Computed values

Compound, Case, Functional, Remark, Energy change on moving the solute from a substitutional site in bulk NiAl to the segregation site [eV]
Ru replacing Al at the Σ7 (321) symmetric tilt boundary about [-111] in CsCl-type NiAl, "solute on the Al site 1.1 Å away from the interface plane, boundary area of 0.92 nm² per solute atom", r2SCAN, not checked against measurements, -0.35